Computed values

Q: What does PET-OMat-S (machine-learned potential) give for ZrNiGe2Si2 (F222)?
A: The energy of formation is -0.14 eV/atom.